First-principles data

rev-vdW-DF2 predicts that CH3 adsorbed on Mo(110) already carrying 7.1 CO adsorbates per square nanometre (slab area 1.12 × 10⁻¹⁴ cm² per cell) has a shortest bond from adsorbate C to surface Mo of 2.29 Å and a longest C-H bond length within the adsorbate of 1.13 Å.

harmonic transition-state theory on r²SCAN+rVV10//rev-vdW-DF2 gives the reaction Ir(EtCp)(chd)* + O* → Ir(EtCp)* + cyclo[CH(O)CHCH2CH2CHCH]* on Ir(111) precovered with 7.4 O per nm² (1.61 nm² cell, chd: 1,3-cyclohexadiene) (remark: the same calculation in rev-vdW-DF2 missed its lab check on clean surfaces' barriers; includes a transfer of charge that depends on the cell, and is probably overstated; an adsorbed state may be short-lived; DFT didn't follow the whole path; may be too fast, as any rise to the separated fragments isn't counted) a log10 of the forward rate constant in s⁻¹ (200 °C, per site at unit coverages) of -1.3, a log10 of the forward rate constant in s⁻¹ (300 °C, per site at unit coverages) of 1.0 and a log10 of the forward rate constant in s⁻¹ (400 °C, per site at unit coverages) of 2.6.

LAK on r²SCAN geometries gives a Zn atom (neighbours O at 2.00, 2.02, 2.05 and 2.11 Å; H at 1.72 Å; nearest metal In at 2.81 Å; 1.72 Å from the defect) at interstitial H (charge -1; as H on metal; nearest metals Zn at 1.7 Å, In at 1.8 Å, Zn at 2.8 Å, Ga at 3.1 Å and In at 3.2 Å) in amorphous In-Ga-Zn oxide (In:Ga:Zn = 3:1:1) (remark: such values missed their lab check; a learned potential made the glass; usually not the lowest form at this charge; the sign means little, as η is near 1) a quadrupole coupling C_Q of ⁶⁷Zn of 9.6 MHz and a field-gradient asymmetry η of 0.98.

optB88-vdW//rev-vdW-DF2 predicts that the reaction Co(tmeda)Cl2* → Co(tmeda)Cl* + Cl* on Co/Si-terminated CoSi(100) precovered with 3.8 I per nm² (1.56 nm² cell, tmeda: tetramethylethylenediamine) (remark: the same calculation in rev-vdW-DF2 missed its lab check on clean surfaces' barriers; the search may have missed a lower arrangement of the layer; any barrier to entering the layer is left out) has an energy of the transition state relative to the gas-phase reactant of -2.28 eV.

HSE06 gives a Ga vacancy near the interface of HfO2 on GaN(0001) (3.5 Å into the GaN from interface 1, the Ga face, (0001), of GaN against HfO2, at a site bonded to 4 N) (remark: one site in one model; a metastable level; this method missed its lab check) a vertical level above valence band of GaN (charge -1 to -2) of 2.17 eV, a relaxation energy after the vertical transition (charge -1 to -2) of 0.65 eV, a vertical level above valence band of GaN (charge -2 to -1) of 0.95 eV, a relaxation energy after the vertical transition (charge -2 to -1) of 0.57 eV and a mass-weighted displacement ΔQ between the charge states (-1/-2) of 2.1 amu^½ Å.

r²SCAN+rVV10//rev-vdW-DF2 predicts that Al(CH3)Cl* on Al/Ru-terminated RuAl(110) (remark: the same calculation in rev-vdW-DF2 missed its lab check; the slab's lower magnetic state isn't used) has a formation energy (against Al(s), CH4(g), HCl(g) and H2(g)) of -2.44 eV.

B3LYP-D4/C-PCM with no outer waters predicts that [TiO(C2H3NO2)(OH)2]²⁻ in aqueous solution (distorted square pyramidal, singlet, ligand bound by 1 O on N and 1 carbonyl O; ligand, in any protonation state: acetohydroxamate) has a highest harmonic wavenumber of 3824 cm-1.

r²SCAN+rVV10 predicts that (Si,Ti)-codoped HfO2 in the non-polar Pbcn phase, with Si on 3.12% and Ti on 3.12% of cation sites (zero external stress, random alloy modelled by one Hf30SiTiO64 SQS) (remark: not checked against measurements) has a shortest edge of the pseudocubic cell of 4.873 Å, a middle edge of the pseudocubic cell of 5.163 Å and a longest edge of the pseudocubic cell of 5.671 Å.

LC-ωPBE-D3(BJ)/SMD//B3LYP-D4 predicts that aq. H2O2 oxidation of GeH2(OH)-SGeH3 (Ge-S bond, GeS2 cluster model) (microsolvated by 3 additional H2O, etchant at 1 M, multistep oxidative route, not the lowest identified) (remark: this method missed its lab check) has a Gibbs energy barrier at 25 °C (largest rise from the reactants or any minimum reached first) of 186.0 kJ/mol.

RPBE//r²SCAN+rVV10 gives the reaction HfCp(NMe2)3 → Hf(C5H5)(NMe2)2* + NMe2* (dissociative adsorption) on bare Si(100) showing the p(2×2) buckled-dimer structure (slab model with a 1.18 nm² lateral cell) (remark: not checked against measurements) an adsorption energy before reaction (negative if bound) of 0.08 eV.

r²SCAN+rVV10 predicts that a loss peak (mostly the O-H stretch of weakly hydrogen-bonded OH bonded to Si; the higher in wavenumber of 2 such) in the infrared difference spectrum (after less before, reacting groups only, field normal to the surface, 20 cm-1 line width) of the step O-HfI3* + H2S → O-HfI2(SH)* + HI (earlier: HfI4 binds at O-H and loses I as HI) on hydroxylated α-cristobalite SiO2(101) (single silanols, 4.9 OH/nm²) (computational cell 1.6 nm² in area) (remark: such values missed their lab check in r2SCAN+rVV10; the product may have lower forms) has a harmonic wavenumber of 3780 cm-1.

r²SCAN-D4//ωB97X-D3(BJ) predicts that an intermediate of the gas-phase ligand exchange Ru(CH3)Cp(CO)2 + AlCl3 → Ru(CH3)Cl(CO)2 + AlCpCl2 (singlet state, old and new bonds both present) (remark: not checked against measurements) has an enthalpy at 298 K relative to the separated reactants of -24.6 kJ/mol.

r²SCAN+rVV10 predicts that the reaction B-O + H2S → B-SH + H-O of one molecule with one B-O bond in amorphous Si28B6P4O75 (BPSG, 3 B : 2 P : 14 Si) (single typical bond, r = 1.36 Å, nearest neighbors 3 O for the attacked B and 1 B + 1 Si for the leaving O, θ = 137° at that O, molecule alongside but not yet reacted) (remark: the glass is a bond-switching model) has a Bader charge of the attacked B of 2.44 e, a Bader charge of the leaving O of -1.62 e, a Bader charge of the molecule's S of 0.05 e and a Bader charge of the transferred H of 0.00 e.

HSE06 on r²SCAN geometries predicts that an O atom (bonded to 1 Ga and 2 Zn; 1.97 Å from the defect) at interstitial H (charge -1; as a hydroxyl; nearest metals Zn at 2.4 Å, Zn at 2.4 Å, Ga at 2.5 Å, Zn at 2.9 Å and Zn at 3.1 Å) in a-GaZnO (Ga:Zn = 1:2) (remark: such values missed their lab check; a learned potential made the glass; metals trap two of the electrons, and in HSE06 such forms are almost never as stable as charge +1; includes a lasting rearrangement of the glass) has a quadrupole coupling C_Q of ¹⁷O of 4.00 MHz.

HSE06 on r²SCAN+rVV10 geometries gives layered hexagonal phase of GaN containing magnesium at 16.7% and hafnium at 16.7% of the cation sites, constrained to stay flat (film constrained in plane to the (0001) net of the wurtzite phase, equibiaxial strain +2%, alloy modeled by one Ga32Mg8Hf8N48 SQS) (remark: not checked against measurements) a highest filled level relative to the wurtzite film's (aligned at the anions) of 0.50 eV and a lowest empty level relative to the wurtzite film's (aligned at the anions) of 0.37 eV.

ωB97M(2) with measured sublimation enthalpies and rev-vdW-DF2's formation energy of the solid predicts that the reaction Ti(N(CH3)2)3Cp(g) + 13 AlH(CH3)2(g) → Al3Ti(s) + Al(CH3)2Cp(g) + 9 Al(CH3)3(g) + 3 HCN(g) + 19/2 H2(g) (remark: the same calculation in ωB97M-V missed its lab check) has a reaction enthalpy at 298 K of -0.86 eV.

HSE06//r²SCAN+rVV10 gives hydroxylated monoclinic ZrO2(001), with 7.5 bridging OH per nm², after replacing 5.6 OH per nm² by Cl (1.07 nm² cell) a shift of the vacuum level from the unmodified surface (against the potential deep in the slab) of 0.93 eV.

DD-PBE0 + transition-state theory with r²SCAN prefactors predicts that O interstitial in amorphous In-Ga-O (In:Ga = 1:1) (average over sites) (remark: a learned potential made the glass; not checked against measurements; it may sooner change its charge at some sites; a lower hop is often missed) has a log10 of the lowest-barrier hop's rate per second (charge -2, the spare oxide ion moves on, at 100 °C) of 1.4, a log10 of the lowest-barrier hop's rate per second (charge -2, the spare oxide ion moves on, at 250 °C) of 4.8 and a log10 of the lowest-barrier hop's rate per second (charge -2, the spare oxide ion moves on, at 400 °C) of 6.7.

GGA-PBEsol predicts that Mn substituting for Co at the Σ5 (310)[001] symmetric tilt grain boundary in fluorite CoSi2 (one solute atom per 0.89 nm²) (remark: not checked against measurements; the fracture surfaces are metastable) has a Rice-Wang change in the work of separation per solute atom (negative if embrittling) (solute at its most stable site on either fracture surface) of -0.32 eV.

r²SCAN gives the fcc Cu Σ7(111) twist GB with a solute In atom (ground-state solute position, one solute per 1.16 nm² of boundary) a shortest In-Cu distance from the solute of 2.45 Å, a Bader charge of the In solute of 0.44 e and a Voronoi volume of the In solute of 13.5 Å³.

r²SCAN predicts that an O atom (bonded to 2 In and 2 Zn; 2.84 Å from the defect) at interstitial H (charge -1; as a hydroxyl; nearest metals Zn at 2.5 Å, Zn at 2.5 Å, Zn at 2.7 Å, Ga at 2.8 Å and In at 3.1 Å) in amorphous multicomponent oxide with In, Ga and Zn cations in a mole ratio of 1:1:2 (remark: not checked against measurements; a learned potential made the glass; it may ionize in a larger cell; metals trap two of the electrons, and in HSE06 such forms are almost never as stable as charge +1; includes a lasting rearrangement of the glass; without the cell's charged background, about 0.2 eV higher per unit of positive charge; with the core hole its sign may differ) has an initial-state O 1s binding-energy shift (relative to its element's mean in the defect-free film) of -0.15 eV and an initial-state O 1s binding-energy shift (relative to the same atom without the defect) of -0.16 eV.

PBEsol ΔSCF on r²SCAN+rVV10 geometries predicts that a C atom (in C4H10AlO; bonded to H, O and 2 C) of the adsorbed product of the step N-H* + AlMe2(OiPr) → N-AlMe(OiPr)* + CH4 on (111) face of TiN with NH filling all positions of the missing next nitrogen layer (surface coverage 1.08 nm⁻²) (remark: not checked against measurements; an idealized termination; the product may have lower forms; the hole is probably overscreened in this small cell) has a core-level C 1s binding-energy shift (relative to C bonded to H, O and 2 C in gaseous AlMe2(OiPr), after adding the adsorbate-free surface's work function) of -2.01 eV.

PBEsol on HSE06 geometries gives a substitutional Cr impurity at the Hf site in HZO (HfZrO4) in Pc (polar orthorhombic phase, Hf and Zr in alternate (001) planes, charge 0, spin 1, about C1 symmetry, nucleus: O with 1 Cr at 2.12 Å, 2 Zr at 2.14 to 2.34 Å and 1 Hf at 2.25 Å, 2.12 Å from the atom with the most spin) an isotropic ¹⁷O hyperfine coupling a of 2.09 MHz, an axial ¹⁷O hyperfine coupling b (A∥ = a + 2b) of 1.51 MHz, a quadrupole coupling eQVzz/h of ¹⁷O of -1.71 MHz and a net spin on the atom (in its Voronoi cell) of 0.012 electrons.

DD-RSH-CAM predicts that interstitial Si in MgAl2O4 spinel in Fd-3m has a distance from the Si atom to its nearest neighbour, O (charge +2) of 1.66 Å, a distance from the Si atom to its nearest neighbour, O (charge 0) of 1.63 Å, a distance from the Si atom to its nearest neighbour, O (charge -1) of 1.68 Å and a distance from the Si atom to its nearest neighbour, O (charge -2) of 1.73 Å.